Rh substituting for Co (site 2 of 2) in CaCo2P2 (space group P3221) (1 in 12) was studied in DFT-r2SCAN, where its lattice constant a equals 6.373 Å, its lattice constant c equals 6.549 Å, its mean distance from the doped site to its 4 nearest neighbours equals 2.259 Å and its change in volume per atom equals 1.547 %. Within DFT-PBEsol, a (100)-oriented surface of RhVAs (space group Pnma) (film 12.1 angstroms in thickness) (remark: doubtful) is found to have a density of states within about 0.2 eV of the Fermi level of 0.681 states/eV per atom, a spin polarisation near the Fermi level of 19.63 % and a largest spin moment on one atom of 0.934 μB.